Computed values

rev-vdW-DF2 gives gaseous Mo(dmamp)2(NtBu)2 (from the crystal with space group P-1, 2 formula units per primitive cell, hypothetical packing copied from the W analogue) a dipole moment of 1.39 D, a mean Mo-N bond length of 1.992 Å and a mean Mo-O bond length of 1.958 Å.
scalar-relativistic r2SCAN predicts that the Li + I system (two neutral atoms in free space) (lowest-energy state found, μ > 0 for I(δ+) polarity) has a dipole moment (1.4 Å apart) of -3.98 D, a dipole moment (1.5 Å apart) of -4.30 D, a dipole moment (1.6 Å apart) of -4.58 D, a dipole moment (1.8 Å apart) of -5.16 D and a dipole moment (2 Å apart) of -5.82 D.